Co3PtPd [R3m] (spins ferromagnetic) was studied in r2SCAN-L, where its average DOS within approximately ±0.4 eV of the Fermi level equals 1.017 states/eV per atom, its spin polarization around the Fermi energy equals -68.48 % and its largest atomic spin magnetic moment equals 1.936 Bohr magnetons.

Within DFT (LDA), hexagonal Ge2 Ni3 Ti1 [P6_3/mmc] is found to have an average DOS within approximately ±0.4 eV of the Fermi level of 0.719 states/eV per atom.

Within v2-sregTM, trigonal Hf1 Mo2 N4 Nb1 [P-3m1] is found to have an average DOS within approximately ±0.4 eV of the Fermi level of 0.517 states/eV per atom.

Within r2SCAN+D3(BJ), trigonal Cu1 F6 Sb1 [P-31c] is found to have an average DOS within approximately ±0.4 eV of the Fermi level of 0.537 states/eV per atom and a relative energy E_rel (reference: P3m1 structure) of -40.89 meV/atom.

Within vdW-DF-C09, orthorhombic Cu1 Ni1 O2 [Pmmm] is found to have an average DOS within approximately ±0.4 eV of the Fermi level of 0.561 states/eV per atom.

Within DFT-r2SCAN, LiMgSc8Ag2Zn4 [P2/m] is found to have an average DOS within approximately ±0.4 eV of the Fermi level of 0.817 states/eV per atom.

RhAgP2O8 [C2/m] (+2% biaxial strain in the (001) plane) was studied in MS-PBEl, where its average DOS within approximately ±0.4 eV of the Fermi level equals 0.439 states/eV per atom, its spin polarization around the Fermi energy equals -16.36 % and its largest atomic spin magnetic moment equals 0.357 Bohr magnetons.

Within mBEEF, orthorhombic Ag3 Bi1 O4 [Aem2] is found to have an average DOS within approximately ±0.4 eV of the Fermi level of 0.327 states/eV per atom.

Within DFT-r2SCAN, OsSn2 [Fmmm] (on the lattice of FeSn2) is found to have an average DOS within approximately ±0.4 eV of the Fermi level of 0.662 states/eV per atom.

Within rev-vdW-DF2, Ta3MoSe8 [Imm2] (-1% uniaxial strain along [100]) is found to have an average DOS within approximately ±0.4 eV of the Fermi level of 0.611 states/eV per atom, an E_strained − E_unstrained of 1.075 meV/atom and a uniaxial stress σ (positive in tension) of -1.465 GPa.

Within DFT-r2SCAN, monoclinic Hg1 Mg2 Se3 [C2/m] is found to have an average DOS within approximately ±0.4 eV of the Fermi level of 0.198 states/eV per atom.

tetragonal N1 V1 [I4/mmm] (constrained to the MnN lattice) was studied in DFT-r2SCAN, where its average DOS within approximately ±0.4 eV of the Fermi level equals 0.947 states/eV per atom.

Within N12, PtNi8 [I4/mmm] (no spin) is found to have an average DOS within approximately ±0.4 eV of the Fermi level of 2.269 states/eV per atom and an energy with respect to the ferromagnetically initialized state of 37.25 meV per Ni atom.

monoclinic Al8 Au2 Pd1 Y4 Zn1 [Cm] (uniaxial strain ε = -3% along [001]) was studied in DFT-PBEsol, where its average DOS within approximately ±0.4 eV of the Fermi level equals 0.363 states/eV per atom, its E_strained − E_unstrained equals 8.632 meV/atom and its uniaxial stress σ (positive in tension) equals -5.077 GPa.

monoclinic Ge4 Ti3 Zr2 [P2_1/c] ((001) in-plane biaxial strain of +2.4%, no out-of-plane cell relaxation) was studied in DFT-r2SCAN, where its average DOS within approximately ±0.4 eV of the Fermi level equals 0.607 states/eV per atom, its E_strained − E_unstrained equals 19.28 meV/atom and its average in-plane stress (σxx + σyy)/2 (tensile > 0) equals 7.321 GPa.

Within BEEF-vdW, orthorhombic Rh1 Sn2 [Fddd] is found to have an average DOS within approximately ±0.4 eV of the Fermi level of 0.465 states/eV per atom.

trigonal Pt2 Re2 Se5 Te3 [P3m1] was studied in DFT (LDA), where its average DOS within approximately ±0.4 eV of the Fermi level equals 0.670 states/eV per atom.

Within DFT-r2SCAN, VWO4 [Pmc21] is found to have an average DOS within approximately ±0.4 eV of the Fermi level of 0.264 states/eV per atom, a spin polarization around the Fermi energy of 39.24 % and a largest atomic spin magnetic moment of 1.524 Bohr magnetons.

trigonal As2 Ni1 O9 Sr3 [P-3m1] was studied in r2SCAN-L, where its average DOS within approximately ±0.4 eV of the Fermi level equals 0.354 states/eV per atom, its spin polarization around the Fermi energy equals -30.72 % and its largest atomic spin magnetic moment equals 1.634 Bohr magnetons.

Pd10InHgSe2 [I4/mmm] (+1% biaxial strain in the (001) plane) was studied in OFR2, where its average DOS within approximately ±0.4 eV of the Fermi level equals 0.380 states/eV per atom.

trigonal S3 Se1 Ta1 W1 [P3m1] was studied in r2SCAN-L, where its average DOS within approximately ±0.4 eV of the Fermi level equals 0.347 states/eV per atom.

trigonal C5 N1 Nb6 [P-31m] ((0001) biaxial strain, ε = -0.5%) was studied in DFT-PBEsol, where its average DOS within approximately ±0.4 eV of the Fermi level equals 0.429 states/eV per atom, its E_strained − E_unstrained equals 1.309 meV/atom and its average in-plane stress (σxx + σyy)/2 (tensile > 0) equals -3.191 GPa.

Within DFT-PBEsol, Mn6Fe3Co2Ni [Cm] (Cm order with 67% unlike pairs) is found to have an average DOS within approximately ±0.4 eV of the Fermi level of 1.323 states/eV per atom.

Within DFT-PBEsol, orthorhombic Pd1 Si1 V1 [Pnma] is found to have an average DOS within approximately ±0.4 eV of the Fermi level of 0.853 states/eV per atom, a spin polarization around the Fermi energy of 17.87 % and a largest atomic spin magnetic moment of 0.454 Bohr magnetons.